First-principles data

Calculations on tetragonal Ir₂MnZr₃ in P4/mmm, tetragonal with r2SCAN meta-GGA yield a magnitude of the Ir quadrupole coupling constant of 208 MHz and a highest ν_NQR(Ir) of 104 MHz.
With r²SCAN+U+rVV10, we obtain for V3OF11 in P21 an energy above the hull (EAH) of 13 meV per atom.
Calculations on CuAu-ordered copper indium diselenide with r²SCAN+rVV10 yield a root-mean-square displacement of Cu along one axis at 0 K of 0.055 Å, a root-mean-square displacement of In along one axis at 0 K of 0.042 Å and a root-mean-square displacement of Se along one axis at 0 K of 0.044 Å.
With r2SCAN meta-GGA, we obtain for tetragonal PuMgLi₂O₄ in I4̄m2, tetragonal a μ_0M_s of 0.53 T.
Calculations on TaRh6Pt2 in C2/m with r2SCAN meta-GGA yield a Vzz at the Ta nucleus of 2.36 ×10²¹ V/m², an EFG asymmetry (Ta) of 0.78, a magnitude of the Ta quadrupole coupling constant of 181 MHz, a highest ν_NQR(Ta) of 36.3 MHz, a Vzz at the Pt nucleus of -3.36 ×10²¹ V/m² and an EFG asymmetry (Pt) of 0.16.
With r²SCAN+rVV10, we obtain for orthorhombic Ba₆SeS₄ in Cmcm, orthorhombic a ΔHf of -2.15 eV per atom.
With r²SCAN+rVV10, we obtain for a SiO₂(101) [P4₁2₁2]/rhombohedral ZnSnF₆(011̄2) junction an interface separation energy of 1.51 J m⁻² and an interfacial dipole of -1.46 eV.
Calculations on cubic NiCoTiSi in F4̄3m, cubic with r²SCAN+SOC yield a Ti orbital magnetic moment (spin quantization axis along [1 1̄ 1]) of 0.009 Bohr magnetons, a Ti orbital magnetic moment (spin quantization axis along [110]) of -0.002 Bohr magnetons and a Co orbital magnetic moment (spin quantization axis along [110]) of 0.039 Bohr magnetons.
Calculations on I41md NbAs(001) on I41/amd YSi2(001) with r²SCAN+rVV10 (remark: the work of separation and contact potential missed their lab checks) yield an interface separation energy of 1.55 J m⁻² and a work function of NbAs minus that of YSi₂ of 0.01 eV.
With r²SCAN with HSE06 band edges, we obtain for germanium at the aluminum position (Ge_{Al}) in orthorhombic aluminum fluoride in Cmcm, orthorhombic (defect on 8d at 0.25, 0.25, 0, under the growth conditions where it forms most easily) (remark: further charges may be stable) a formation energy with the Fermi level at midgap of 0.45 eV.
With r2SCAN meta-GGA, we obtain for gold at an interstitial site (Auᵢ) in non-crystalline HfSiO (atomic ratio Hf:Si:O = 16.7:16.7:66.7) (site average) (remark: the same calculation in HSE06 failed its lab check; a learned potential made the glass) a trap level Et − Ev (+2/+1) of 0.22 eV, a trap level Et − Ev (+1/0) of 2.73 eV, an acceptor ionization energy (0/−1) of 2.08 eV and a trap level Et − Ev (+1/−1) of 2.41 eV.
Calculations on monoclinic Sn₂NpGaBr₈ in P2/m, monoclinic with r²SCAN+rVV10 shifted to the HSE06 gap yield a static refractive index n(0) of 2.13, a high-frequency dielectric constant of 4.53, a RI at 589 nm of 2.24, a birefringence in the long-wavelength limit of 0.025, an optical birefringence at 589 nm of 0.053 and an Abbe number (νd) of 13.